First-principles data

[DFT-r2SCAN] 2H-silicon carbide (space group P63mc), neutral carbon-on-silicon antisite, 36-atom cell, Si-rich (remark: doubtful: it includes the strain energy of another functional's geometry): energy of formation = 4.65 eV
[MACE-MPA-0+D3(BJ) (machine-learned potential)] InGaP2 (space group P3m1), neutral Ga vacancy (site 2 of 3), 36-atom cell, from the pure elements: energy of formation = 3.20 eV